Cu2TlSe2 (I4/mmm), (100) facet, t_film = 3.8 Å by PBEsol → work function φ 4.9 eV
Ag2CuAl2 (Immm), (010) facet, t_film = 3.9 Å by PBE → work function φ 4.1 eV
Ca2Cu (Pnma), (010) facet, t_film = 4.1 Å by r²SCAN → work function φ 2.8 eV
MnP-type NiSi, (001) facet, t_film = 11.2 Å by PBE → work function φ 4.5 eV [lab value: NiSi (Pnma): work function 4.84 eV (approximate value)]
Pb2SSe (R-3m), (11-20) surface, 6.5 Å film by HSE03 (remark: doubtful: the step to a band edge, which was taken from another method's bands, may not hold here) → work function φ 4.5 eV
Ir2Se3 (Pbcn), (010) facet, t_film = 9.5 Å by PBE → work function φ 5.0 eV
PtNi3 (C2/m), (100) facet, t_film = 8.5 Å by PBE → work function φ 5.2 eV
TaTe2, sheet by HSE06 (remark: doubtful: this k-mesh is coarse for a metal) → work function φ 4.9 eV
TiMnSi2 (Pmn2_1), (100) facet, t_film = 3.8 Å by PBEsol → work function φ 4.5 eV
Ce2NiSi3 (P-6m2), (11-20) facet, t_film = 6.0 Å by r²SCAN → work function φ 3.7 eV
orthorhombic PtSi (Pnma), (001) facet, t_film = 11.8 Å by r²SCAN → work function φ 4.8 eV [lab value: PtSi (Pnma): work function 5.4 eV (300 K)]
rutile-type IrO2, (001) facet, t_film = 4.7 Å by PBEsol → work function φ 4.9 eV
Ru2PtNi (C2/m), (010) surface, 4.0 Å film by PBE → work function φ 4.8 eV
Bi2Sb2Se3Te3, Cl_Te (site 2 of 3) in a sheet, 1 out of 6 by PBEsol (remark: doubtful) → work function φ 4.6 eV
pyrite-type CuS2, (001) facet, t_film = 5.7 Å by PBEsol → work function φ 5.3 eV
Nb2As3P (Cm), (010) facet, t_film = 6.7 Å by rev-vdW-DF2 (remark: doubtful) → work function φ 4.7 eV
γ′-TiNi3, (111) facet, t_film = 8.2 Å by PBEsol → work function φ 5.0 eV
CSi4 (C2/m), (010) facet, t_film = 5.2 Å by PBEsol → work function φ 4.6 eV
TaMo (Cmmm), (100) surface, 9.6 Å film by PBEsol → work function φ 4.0 eV
Li2F (P-3m1), (11-20) facet, t_film = 5.8 Å by PBEsol → work function φ 1.9 eV
TaVC2 (P4/mmm), (110) facet, t_film = 4.3 Å by PW91 → work function φ 3.6 eV
γ-TiCu (P4/nmm), (001) facet, t_film = 5.8 Å by LDA → work function φ 3.5 eV
MoSi2-type Au2Al, (110) facet, t_film = 7.0 Å by LDA → work function φ 5.1 eV
Ca2MgPtPd (Imm2), (100) surface, 6.5 Å film by PBE → work function φ 3.5 eV
CoTe2 (P-3m1), sheet, 4 layers by rev-vdW-DF2 → work function φ 5.1 eV
CdO (Fm-3m), (001) surface, 9.4 Å film by RPBE (remark: doubtful) → work function φ 4.7 eV
LaFe2AsN (Cmcm), (100) facet, t_film = 7.7 Å by BLYP (remark: doubtful) → work function φ 3.0 eV
TiMoN (I4_1md), (110) facet, t_film = 4.4 Å by r²SCAN → work function φ 3.6 eV
CsCl-type YRh, (110) facet, t_film = 9.6 Å by PBE → work function φ 3.6 eV
hexagonal MoP, (11-20) facet, t_film = 8.0 Å by PBE → work function φ 4.7 eV
LiCrSSe (R3m), (11-20) surface, 7.2 Å film by AM05 → work function φ 4.6 eV
MoSi2-type Hf2Cu (I4/mmm), (110) facet, t_film = 8.8 Å by PBE → work function φ 4.1 eV